crystal; space group; case; functional; remark; result
ScGaO3; P6_3cm; vanadium atom occupying a Sc lattice site; r2SCAN, against HSE06's band edges; -; "donor CTL below the CB minimum 2.20 eV; acceptor charge transition level referenced to the VBM 4.42 eV; distance of the deepest charge transition level from the closer band edge 2.20 eV"
Ca5Si2N6; C2/m; O_N defect; r2SCAN+rVV10, against HSE06's band edges; -; "donor CTL below the CB minimum 0.29 eV; distance of the deepest charge transition level from the closer band edge 0.29 eV"
ordered In0.5Ga1.5O3; P-1; Ni_i defect; r2SCAN, against HSE06's band edges; -; "donor CTL below the CB minimum 0.25 eV; distance of the deepest charge transition level from the closer band edge 1.73 eV"
ordered Hf0.5Zr0.5O2; P-4m2; Mg_Hf defect; r2SCAN, against HSE06's band edges; -; "donor CTL below the CB minimum 5.30 eV; acceptor charge transition level referenced to the VBM 1.48 eV; distance of the deepest charge transition level from the closer band edge 1.48 eV"
beta-As2Te3; R-3m; interstitial Cu; a hydrogen-like model (on r2SCAN+rVV10's band mass); a hydrogen-like estimate; "donor CTL below the CB minimum 0.00 eV; distance of the deepest charge transition level from the closer band edge 0.00 eV"
MgB9N; R-3m; interstitial Br; r2SCAN, against HSE06's band edges; -; "donor CTL below the CB minimum 0.47 eV; acceptor charge transition level referenced to the VBM 1.96 eV; distance of the deepest charge transition level from the closer band edge 0.47 eV"
lutetium orthotantalate; P2/c; Hf_Lu defect; r2SCAN, against HSE06's band edges; -; "donor CTL below the CB minimum 0.94 eV; distance of the deepest charge transition level from the closer band edge 0.94 eV"
Be2Si2AsP3; C2; Ge_As defect; r2SCAN, against HSE06's band edges; -; "donor CTL below the CB minimum 1.60 eV; distance of the deepest charge transition level from the closer band edge 0.83 eV"
YSc3O6; Ia-3; Fe_Sc defect; r2SCAN, against HSE06's band edges; -; "donor CTL below the CB minimum 4.17 eV; acceptor charge transition level referenced to the VBM 3.52 eV; distance of the deepest charge transition level from the closer band edge 1.89 eV"
S12A7; I-4; Mn_Al defect; r2SCAN, against HSE06's band edges; -; "donor CTL below the CB minimum 1.94 eV; acceptor charge transition level referenced to the VBM 2.50 eV; distance of the deepest charge transition level from the closer band edge 0.89 eV"
ZnBeGe2N4; I-4; Pd_Ge defect; r2SCAN, against HSE06's band edges; -; "donor CTL below the CB minimum 2.90 eV; acceptor charge transition level referenced to the VBM 1.95 eV; distance of the deepest charge transition level from the closer band edge 1.88 eV"
CdZnSi2P4; I-4; Cu_Zn defect; r2SCAN, against HSE06's band edges; -; "donor CTL below the CB minimum 2.00 eV; acceptor charge transition level referenced to the VBM 0.67 eV; distance of the deepest charge transition level from the closer band edge 0.67 eV; peak emission energy Eem of the defect 1.37 eV; classical energy barrier to non-radiative capture at the defect 4.94 eV"
silicon dicarbodiimide; Pn-3m; Ca_i defect; r2SCAN, against HSE06's band edges; -; "donor CTL below the CB minimum 2.35 eV; acceptor charge transition level referenced to the VBM 4.36 eV; distance of the deepest charge transition level from the closer band edge 2.77 eV"
PZT 60/40; Cm; Mn_Ti defect; r2SCAN, against HSE06's band edges; -; "donor CTL below the CB minimum 3.57 eV; acceptor charge transition level referenced to the VBM 2.09 eV; distance of the deepest charge transition level from the closer band edge 1.77 eV; peak emission energy Eem of the defect 0.93 eV; classical energy barrier to non-radiative capture at the defect 0.19 eV"
LaNb3O9; C2/m; F_i defect; r2SCAN, against HSE06's band edges; -; "donor CTL below the CB minimum 2.71 eV; distance of the deepest charge transition level from the closer band edge 1.23 eV; acceptor charge transition level referenced to the VBM 1.23 eV"
YTa3N6; P2_1/m; Mg_i defect; a hydrogen-like model (on r2SCAN's band mass); a hydrogen-like estimate; "donor CTL below the CB minimum 0.00 eV; distance of the deepest charge transition level from the closer band edge 0.00 eV"
Bi2OS2; P4/nmm; interstitial Zn; a hydrogen-like model (on r2SCAN+rVV10's band mass); a hydrogen-like estimate; "donor CTL below the CB minimum 0.00 eV; distance of the deepest charge transition level from the closer band edge 0.00 eV"
β-PbO; Pbcm; Cu on Pb's site; r2SCAN+rVV10, against HSE06's band edges; -; "donor CTL below the CB minimum 2.02 eV; acceptor charge transition level referenced to the VBM 2.13 eV; distance of the deepest charge transition level from the closer band edge 0.93 eV"
BaAlBO4; Cm; Mn_Al defect; r2SCAN, against HSE06's band edges; -; "donor CTL below the CB minimum 4.03 eV; acceptor charge transition level referenced to the VBM 3.02 eV; distance of the deepest charge transition level from the closer band edge 3.02 eV"
MgBeSe2; I-42d; Sb_Se defect; r2SCAN, against HSE06's band edges; -; "donor CTL below the CB minimum 2.86 eV; acceptor charge transition level referenced to the VBM 1.80 eV; distance of the deepest charge transition level from the closer band edge 1.80 eV"
orthorhombic lanthanum yttriate; -; F_i defect; r2SCAN, against HSE06's band edges; -; "donor CTL below the CB minimum 4.59 eV; distance of the deepest charge transition level from the closer band edge 1.72 eV; acceptor charge transition level referenced to the VBM 1.72 eV"
Li4Ta3NbO12; R3; Ru_Nb defect; r2SCAN, against HSE06's band edges; -; "donor CTL below the CB minimum 3.63 eV; acceptor charge transition level referenced to the VBM 3.10 eV; distance of the deepest charge transition level from the closer band edge 2.08 eV"
La4Ti3O12; R-3; interstitial C; r2SCAN, against HSE06's band edges; -; "donor CTL below the CB minimum 1.03 eV; distance of the deepest charge transition level from the closer band edge 1.52 eV"
orthorhombic barium metasilicate; -; Sb_Si defect; r2SCAN, against HSE06's band edges; -; "donor CTL below the CB minimum 3.20 eV; acceptor charge transition level referenced to the VBM 3.21 eV; distance of the deepest charge transition level from the closer band edge 3.18 eV"
Ca2Ta2O7; Fd-3m; interstitial Ag; r2SCAN, against HSE06's band edges; -; "donor CTL below the CB minimum 0.36 eV; distance of the deepest charge transition level from the closer band edge 0.36 eV"
zircon-type ScPO4; I41/amd; interstitial Mn; r2SCAN, against HSE06's band edges; -; "donor CTL below the CB minimum 1.34 eV; acceptor charge transition level referenced to the VBM 5.36 eV; distance of the deepest charge transition level from the closer band edge 2.45 eV"
Al2GeS; I-42d; S vacancy; r2SCAN, against HSE06's band edges; -; "donor CTL below the CB minimum 1.20 eV; acceptor charge transition level referenced to the VBM 1.26 eV; distance of the deepest charge transition level from the closer band edge 0.57 eV"
tetragonal dysprosium orthoniobate; -; Cl_i defect; r2SCAN, against HSE06's band edges; 4f levels left out; "donor CTL below the CB minimum 3.53 eV; acceptor charge transition level referenced to the VBM 1.93 eV; distance of the deepest charge transition level from the closer band edge 1.93 eV"
MgZn2S3; Cmc2_1; Fe_i defect; r2SCAN, against HSE06's band edges; -; "donor CTL below the CB minimum 0.80 eV; distance of the deepest charge transition level from the closer band edge 1.32 eV"
tetradymite-type Bi2Te2Se; -; Cl_i defect; r2SCAN+rVV10, against HSE06's band edges; -; "donor CTL below the CB minimum 0.22 eV; acceptor charge transition level referenced to the VBM 0.49 eV; distance of the deepest charge transition level from the closer band edge 0.22 eV"
Mg2HgTe3; Cc; Cl_i defect; r2SCAN+rVV10, against HSE06's band edges; -; "donor CTL below the CB minimum 1.24 eV; acceptor charge transition level referenced to the VBM 0.83 eV; distance of the deepest charge transition level from the closer band edge 0.83 eV"
Pb3ZrTi2O9; Pmm2; N_O defect; r2SCAN, against HSE06's band edges; -; "donor CTL below the CB minimum 2.45 eV; acceptor charge transition level referenced to the VBM 0.94 eV; distance of the deepest charge transition level from the closer band edge 0.94 eV; peak emission energy Eem of the defect 1.99 eV; classical energy barrier to non-radiative capture at the defect 1.26 eV"